With DFT (r2SCAN), we obtain for RbMn$_2$P$_2$H in #63 a density ρ of 3.68 g cm⁻³ and an E$_{coh}$ of 3.31 eV/atom.
Calculations on NbAu$_2$Zn in #225 with DFT (r2SCAN) yield a density ρ of 13.61 g cm⁻³, a signed distance to the hull of all other phases (positive above) of 141 meV per atom, an E$_{coh}$ of 3.75 eV/atom and an electronic density of states at the Fermi level N(E$_F$) of 0.54 per eV per atom.
With DFT-PBE, we obtain for MnS2 in Pa-3 a density ρ of 4.70 g cm⁻³, a signed distance to the hull of all other phases (positive above) of 126 meV per atom, an E$_{coh}$ of 3.79 eV/atom and an electronic density of states at the Fermi level N(E$_F$) of 0.08 per eV per atom. Experiment gives MnS2 (hauerite (pyrite type), Pa-3) a density of 3.463 g/cm³ (natural mineral, specific gravity).
Calculations on Ta$_2$C in #58 with DFT-PBE yield a density ρ of 14.87 g cm⁻³, an E$_{coh}$ of 8.62 eV/atom and an electronic density of states at the Fermi level N(E$_F$) of 0.27 per eV per atom. As measured, Ta2C (hcp) has a density of 14.86 g/cm³. As measured, Ta2C (hexagonal) has a cohesive energy of 8.58 eV per atom (atomization energy from thermochemical data at 298 K).
With r2SCAN+rVV10, we obtain for CdInBr3 in Pnma a density ρ of 5.27 g cm⁻³, a signed distance to the hull of all other phases (positive above) of -1 meV per atom and an E$_{coh}$ of 2.61 eV/atom.
Calculations on TiCrP in #62 (treated as non-magnetic) with DFT (r2SCAN) yield a density ρ of 5.67 g cm⁻³, an E$_{coh}$ of 4.73 eV/atom and an electronic density of states at the Fermi level N(E$_F$) of 0.92 per eV per atom.
With DFT (r2SCAN), we obtain for anticotunnite Na$_2$S a density ρ of 2.04 g cm⁻³, a signed distance to the hull of all other phases (positive above) of 35 meV per atom and an E$_{coh}$ of 2.94 eV/atom. As measured, Na2S (Fm-3m) has a density of 1.856 g/cm³ (293 K) and a cohesive energy of 2.94 eV per atom (heats of formation).
With DFT (r2SCAN), we obtain for LiCrO4 in Cmcm a density ρ of 2.70 g cm⁻³, a signed distance to the hull of all other phases (positive above) of 236 meV per atom and an E$_{coh}$ of 4.32 eV/atom.
With r2SCAN+rVV10, we obtain for zincblende HgSe a density ρ of 8.00 g cm⁻³, an E$_{coh}$ of 1.95 eV/atom and an electronic density of states at the Fermi level N(E$_F$) of 0.007 per eV per atom. In experiments on it, the density is 8.245 g/cm³ (298 K) and the cohesive energy is 344 kJ/mol (heats of formation).
Calculations on Cr3VO8 in Immm with r2SCAN+U yield a density ρ of 4.82 g cm⁻³, a signed distance to the hull of all other phases (positive above) of 29 meV per atom and an electronic density of states at the Fermi level N(E$_F$) of 0.19 per eV per atom.
With r2SCAN+U, we obtain for Sr$_4$NiTaO$_8$ in #65 a density ρ of 6.18 g cm⁻³ and a signed distance to the hull of all other phases (positive above) of -13 meV per atom.
Calculations on Bi$_2$ScTe$_3$Cl$_3$ in #148 with r2SCAN+rVV10 yield a density ρ of 5.48 g cm⁻³ and an E$_{coh}$ of 3.46 eV/atom.
With r2SCAN+rVV10, we obtain for Bi$_2$O$_3$ in #167 a density ρ of 9.77 g cm⁻³, a signed distance to the hull of all other phases (positive above) of 38 meV per atom and an E$_{coh}$ of 4.00 eV/atom. Measurements on Bi2O3 (P21/c) find a cohesive energy of 1735.6 kJ/mol (298.15 K, enthalpy of atomisation at 298 K). Measurements on Bi2O3 (monoclinic, P21/c) find a density of 9.04 g/cm³.
Calculations on PbCu$_2$SiS$_4$ in #121 with DFT (r2SCAN) yield a density ρ of 5.07 g cm⁻³, a signed distance to the hull of all other phases (positive above) of 48 meV per atom and an E$_{coh}$ of 3.93 eV/atom. Experiment gives PbCu2SiS4 (α, trigonal) a density of 5.0664 g/cm³ (calculated from X-ray cell).
Calculations on Na$_2$Ga$_4$O$_7$ in #147 with DFT (r2SCAN) yield a density ρ of 4.84 g cm⁻³, a signed distance to the hull of all other phases (positive above) of 50 meV per atom and an E$_{coh}$ of 4.59 eV/atom.
With r2SCAN+rVV10, we obtain for La8Ru3I2Cl2 in C2/m a density ρ of 6.18 g cm⁻³, a signed distance to the hull of all other phases (positive above) of 32 meV per atom, an E$_{coh}$ of 5.00 eV/atom and an electronic density of states at the Fermi level N(E$_F$) of 0.51 per eV per atom.
Calculations on BaLaCrTcO6 in F-43m with DFT (r2SCAN) yield a density ρ of 6.99 g cm⁻³, a signed distance to the hull of all other phases (positive above) of 62 meV per atom and an E$_{coh}$ of 6.01 eV/atom.
Calculations on SrSeS in #46 with r2SCAN+rVV10 yield a density ρ of 4.32 g cm⁻³, a signed distance to the hull of all other phases (positive above) of 53 meV per atom and an E$_{coh}$ of 4.18 eV/atom.
With DFT (r2SCAN), we obtain for RbNaIn$_2$Te$_4$ in #7 a density ρ of 5.01 g cm⁻³ and an E$_{coh}$ of 2.77 eV/atom.
Calculations on LiAl(SO$_4$)$_2$ in #12 with DFT (r2SCAN) yield a density ρ of 2.90 g cm⁻³, a signed distance to the hull of all other phases (positive above) of 18 meV per atom and an E$_{coh}$ of 4.82 eV/atom.
With r2SCAN+rVV10, we obtain for BaThBr$_6$ in #12 a density ρ of 5.23 g cm⁻³, a signed distance to the hull of all other phases (positive above) of 46 meV per atom and an E$_{coh}$ of 4.33 eV/atom.
Calculations on KAlSiO$_4$ in #82 with DFT (r2SCAN) yield a density ρ of 2.44 g cm⁻³, a signed distance to the hull of all other phases (positive above) of 19 meV per atom and an E$_{coh}$ of 5.93 eV/atom. In experiments on KAlSiO4 (phase not stated), the density is 2.59 g/cm³.
Calculations on Li$_2$PtSe$_2$ in #71 with r2SCAN+rVV10 yield a density ρ of 5.85 g cm⁻³ and an E$_{coh}$ of 3.80 eV/atom.
Calculations on Zr$_2$TaC$_3$ in #12 with DFT-PBE yield a density ρ of 8.95 g cm⁻³, a signed distance to the hull of all other phases (positive above) of -8 meV per atom, an E$_{coh}$ of 8.16 eV/atom and an electronic density of states at the Fermi level N(E$_F$) of 0.25 per eV per atom.